r²SCAN gives HfO2 (P21/c, #14) (monoclinic baddeleyite, a < b < c, β = 100°, under uniaxial compressive stress along [010]) (remark: past the first instability in r2SCAN) a d_min(Hf–O) at peak stress (neighbor pairs of the unstrained lattice) of 2 Å, a length of the longest original Hf–O bond at the stress maximum of 2.40 Å, a shortest interatomic distance d(O–O) at the highest stress for pairs that were neighbours before straining of 2.43 Å and a d_max(O–O) at peak stress over the neighbour pairs of the undeformed lattice of 2.64 Å. ωB97X-D3(BJ) gives gaseous HfO(OH) (name: hydroxooxohafnium) a minimum Hf–O distance between central atom and ligand of 1.749 Å, a longest Hf(center)–O(ligand) distance of 1.941 Å and an oxygen–hafnium–oxygen angle of 111 °.